DFT results

Pb2LuSbO6 (R3) was studied in r2SCAN+rVV10, where its density equals 9.58 g/cm³, its energy above competing phases equals 10 meV/atom and its cohesive energy equals 5.19 eV/atom.